Ag$_{3}$Cu$_{2}$Al$_{3}$ (space group P3m1), (11$\bar{2}$0) surface plane, 5.7 Å film / HSE06 (remark: doubtful) / density of states within about 0.2 eV of the Fermi energy 0.213 states/eV per atom
TaMn$_{2}$Fe$_{2}$Cd (space group C2) / PBEsol+DMFT / theoretical band gap 0.00 eV